DFT results

Boltzmann equation in PET-OMat, on a structure that the potential relaxed and DFT didn't predicts that NiPtTeO$_6$ [P312] (temperature: 300) has a relative coherence contribution to the lattice thermal conductivity at 300 K (BTE, machine-learned potential) of 1.41 %, a four-phonon scattering fraction for heat-carrying phonons at 300 K (BTE, MLIP) of 5.8 %, a phonon MFP at 50% of cumulative κ$_L$ at 300 K from the Boltzmann transport equation with an MLIP of 46.2 nm, a MLIP lattice thermal conductivity in the a direction at 300 K from the phonon BTE of 13.73 W/(m K), a κ$_L$ along b at 300 K (BTE, MLIP) of 13.73 W/(m K) and a lattice thermal conductivity κ$_L$ in the c direction at 300 K from the phonon BTE with a machine learning interatomic potential of 6.07 W/(m K).